Computed values

When anti-rutile Ti2N is calculated with DFT-PBEsol, the ρ0λ along c is 7.415 10⁻¹⁶ Ω m².
When Ba2Cu3S5 (barium copper sulfide) (Cmmm) (+1% (001) biaxial strain) is calculated with DFT-PBEsol, the density of states within about 0.2 eV of the Fermi energy is 0.347 states/eV per atom, the strain-induced change in total energy is 2.516 meV atom⁻¹ and the average in-plane stress (tensile positive) is 1.758 GPa.
When ordered In0.25Ga0.75As0.25Sb0.75 (R3m) (-3% (0001) biaxial strain) is calculated with DFT-r2SCAN, the calculated band gap Eg is 0.0 eV.
When Ca2Al2S2Se3 (P-3m1) is calculated with HSE06+D3, the calculated density is 3.236 g/cm3, the average nearest-neighbor distance ⟨dNN⟩ is 2.446 angstrom, the length of lattice vector a is 3.964 angstrom, the c is 16.41 angstrom and the average distance from the Ca site to its 6 nearest neighbors is 2.829 angstrom.